Calculated properties

[HSE] Ti3Nb2C5(100) surface [C2/m], 4.4 Å thick layer: theoretical energy gap = 0.00 eV
[SevenNet-l3i5 (machine-learned potential)] PtRhSr4 [C2/c]: volume = 33.5 Å³ per atom
[GGA-PBEsol] Ga2Co3Fe(110) surface [P4/mmm], 4.0 Å thick layer: vacuum work function = 4.78 eV
[MS1] ordered Hf1.5Zr1.5NbN4 [C2/m]: N(E) within ~0.4 eV of EF = 0.313 states/eV per atom
[r²SCAN] TiCdInCl6 [P312] (remark: doubtful): electron effective mass m* = 2.89 m0
[PET-MAD-S 1.6 (machine-learned potential)] PdAuIn4 [P4/mmm], neutral Pd-on-Au antisite, 24-atom cell, from the pure elements: formation enthalpy = -0.53 eV
[GGA-PBEsol] UNa2O3(010) surface [C2/m], 5.1 Å thick layer: surface energy = 1.18 J/m^2
[vdW-DF-C09] Ga5MoSc2(100) surface [I4mm], 15.3 Å thick layer (remark: doubtful: it includes the strain energy of another functional's geometry): surface energy = 1.62 J/m^2
[r²SCAN] IrScLu5O12 [P1] (remark: doubtful): harmonic mean of the directional hole effective masses = 2.619 m0
[TM] 2H-NbS2, substitutional P impurity at the S site (PS), dopant: P, 2.78% (remark: doubtful: the cells may differ in a second way, such as a distortion that only some of them made, so their differences needn't come from the stated change): N(E) within ~0.4 eV of EF = 0.585 states/eV per atom
[HISS] ordered Ge0.5SiSn0.5C [P6_3mc]: N(E) within ~0.4 eV of EF = 0.063 states/eV per atom
[LDA] AlIn4AgTe8 [P-42m], substitutional Sb impurity at the Te site (SbTe) (next to 1 Ag and 2 In), substituted fraction x = 1/16 (remark: doubtful): total magnetic moment per cell = 0.005 μ_B, highest spin moment of any atom = 0.002 μ_B
[GGA-PBEsol] chalcopyrite MgSiAs2 [I-42d], Nb substituting for Mg, 1 in 16: total magnetic moment per cell = 3 μ_B, highest spin moment of any atom = 1.414 μ_B
[EAM (force field)] Cu5Ni2Pt [I4/mmm]: Voigt–Reuss–Hill shear modulus = 63.99 GPa, modulus of elasticity (Hill average) = 169.1 GPa, c11 = 206.9 GPa, c12 = 138.7 GPa, c13 = 132.2 GPa, c33 = 199.6 GPa
[GGA-PBEsol] PdMnSrAs2(100) surface [I-4m2], 8.3 Å thick layer: mean nearest-neighbour distance = 2.540 angstrom, film thickness (nucleus to nucleus) = 7.498 angstrom, smallest interatomic separation = 2.341 angstrom
[r²SCAN] ordered Tl2CSe2.5S0.5 [P1]: volume = 27.7 Å³ per atom